First-principles data

crystal  case  method  remark  relative enthalpy (energy) w.r.t. the AbbA BccB stacking configuration [meV per unit cell]  interlayer gap Δz between the interfacial atomic planes [Å]
parallel bilayer GaSe at the midpoint of the sliding path from AbbA BccB to AbbA CaaC  compressive normal stress of 4 GPa across the layers, letters run bottom to top, capital letters denote anions  rev-vdW-DF2  not checked against measurements; sensitive to the choice of valence shells  49.79  2.862